r²SCAN predicts that a tetragonal Al3Sc2La(110) slab [P4/mmm, no. 123] (4.9 Å thin film) has an E_surf of 1.10 J/m².
PBEsol gives a monoclinic Pb3SeTe2(010) slab [C2/c, no. 15] (20.2 Å thin film) an E_surf of 0.38 J/m².
PBEsol gives a monoclinic Ga2FeY8(110) slab [C2/m, no. 12] (9.5 Å thin film) an E_surf of 1.07 J/m².
PBEsol predicts that a cubic Au2ScMg(110) slab [Fm-3m, no. 225] (9.3 Å thin film) has an E_surf of 1.20 J/m².
r²SCAN predicts that the (100) surface of KTlSe2 [I4/mcm] (12.0 Å film) has an E_surf of 0.23 J/m².
HSE06 gives a tetragonal ZnIrMg(110) slab [I4mm, no. 107] (4.4 Å thin film) (remark: doubtful: it includes the strain energy of another functional's geometry) an E_surf of 1.47 J/m².
PBEsol predicts that a monoclinic ordered InAs0.25Sb0.75(010) slab [C2/m, no. 12] (8.3 Å thin film) has an E_surf of 0.50 J/m².
AM05 gives a rhombohedral Ca2AsI(11-20) slab [R-3m, no. 166] (6.5 Å thin film) (remark: doubtful: it includes the strain energy of another functional's geometry) an E_surf of 0.74 J/m².
LDA gives a cubic In2Rh(111) slab [Fm-3m, no. 225] (10.9 Å thin film) an E_surf of 1.03 J/m².
PBEsol+U gives a perovskite CrYO3(001) slab (10.4 Å thin film) (remark: not the ground state; doubtful: it includes the strain energy of another functional's geometry) an E_surf of 1.83 J/m².
LDA gives a tetragonal AgPd2Hf(110) slab [P4/mmm, no. 123] (7.2 Å thin film) (remark: doubtful: it includes the strain energy of another functional's geometry) an E_surf of 1.79 J/m².
optPBE-vdW predicts that a tetragonal Ni3Ta2(110) slab [P4/nmm, no. 129] (6.6 Å thin film) (remark: doubtful: it includes the strain energy of another functional's geometry) has an E_surf of 2.29 J/m².
PBEsol predicts that a rhombohedral GaPd2Ba(11-20) slab [R-3m, no. 166] (6.6 Å thin film) has an E_surf of 0.94 J/m².
MACE-MPA-0 (machine-learned potential) predicts that the (11-20) surface of Li2SrSe2 [P-3m1] (10.7 Å film) has an E_surf of 0.55 J/m².
LDA gives the (100) surface of Y2IrNi [P21/m] (10.4 Å film) (remark: doubtful: it includes the strain energy of another functional's geometry) an E_surf of 1.32 J/m².
MACE-MPA-0 (machine-learned potential) predicts that the (100) surface of WCo3 [Pmmn] (8.1 Å film) has an E_surf of 2.66 J/m².
r²SCAN predicts that the (11-20) surface of Ti3Pt2NiSi3 [P3m1] (8.1 Å film) has an E_surf of 2.31 J/m².
PBEsol gives an orthorhombic ordered Zr0.5Ti0.5GeO4(010) slab [Cmm2, no. 35] (9.8 Å thin film) an E_surf of 0.89 J/m².
HSE06 predicts that an orthorhombic Ru2BaO6(100) slab [Pbam, no. 55] (9.0 Å thin film) (remark: doubtful: it includes the strain energy of another functional's geometry) has an E_surf of 0.63 J/m².
PET-OMat-S (machine-learned potential) gives the (110) surface of Fe2GeSi [P4/mmm] (3.9 Å film) an E_surf of 1.21 J/m².
WC gives a tetragonal PdCoTi4(101) slab [P4/mmm, no. 123] (11.4 Å thin film) (remark: doubtful: it includes the strain energy of another functional's geometry) an E_surf of 2.38 J/m².
HISS predicts that a monoclinic Mo5V2(100) slab [C2/m, no. 12] (9.6 Å thin film) (remark: doubtful: it includes the strain energy of another functional's geometry) has an E_surf of 3.76 J/m².
PBEsol gives the (110) surface of PdAl2 [Fm-3m] (14.6 Å film) an E_surf of 1.44 J/m².
SevenNet-l3i5 (machine-learned potential) gives a monoclinic CoRh4(001) slab [C2/m, no. 12] (16.8 Å thin film) an E_surf of 1.58 J/m².
SOGGA gives a tetragonal MgRa2F6(100) slab [I4/mmm, no. 139] (8.2 Å thin film) (remark: doubtful: it includes the strain energy of another functional's geometry) an E_surf of 0.47 J/m².
r²SCAN predicts that an orthorhombic ZnHgMgS3(010) slab [Imm2, no. 44] (8.0 Å thin film) has an E_surf of 0.46 J/m².
PBEsol gives a tetragonal NiAg2Sr2O2Se2(100) slab [I4/mmm, no. 139] (4.0 Å thin film) an E_surf of 0.80 J/m².
AM05 predicts that a trigonal SrBa2S3(10-10) slab [P-3m1, no. 164] (11.4 Å thin film) has an E_surf of 0.99 J/m².
GAM predicts that a tetragonal RuNb8(101) slab [I4/mmm, no. 139] (6.1 Å thin film) (remark: doubtful: it includes the strain energy of another functional's geometry) has an E_surf of 3.19 J/m².
BEEF-vdW gives a monoclinic W2K2O7(010) slab [P21/c, no. 14] (6.9 Å thin film) (remark: doubtful: it includes the strain energy of another functional's geometry) an E_surf of 0.28 J/m².
r2SCAN+SOC gives the (100) surface of CuAuSn [I4/mmm] (4.1 Å film) an E_surf of 0.91 J/m².
PBEsol gives a monoclinic Mg6S5Se(010) slab [C2/m, no. 12] (11.1 Å thin film) an E_surf of 1.04 J/m².